One H2O molecule in SiO2 in a low-density amorphous state (at one cell's bottleneck, centred 3.12 Å from the nearest atom of the undisturbed glass, closest contact H to O 2.25 Å) was studied in r2SCAN on r2SCAN+rVV10 geometries (remark: not checked against measurements; the glass is a bond-switching model; a lower path may be missing), where its bottleneck energy of the easiest permeation path through the glass, relative to the permeant in vacuum equals -0.16 eV and its activation energy for diffusion, from the most stable site to the top of the easiest path through the glass equals 0.19 eV.